Formula; System; Method; Remark; Mean Born effective charge of O, ⊥ c [e]; Mean Born dynamical charge of O along [0001] or [001] (c axis) [e]
wurtzite-structure Zn0.67Mg0.33O with 4.17% cation-site occupancy by titanium and 4.17% charge-compensating metal-site vacancies; stress-free, one quasi-random Zn28Mg16Ti2O48 cell; r2SCAN+rVV10; the cell is held, and may deform if free; -1.96; -2.07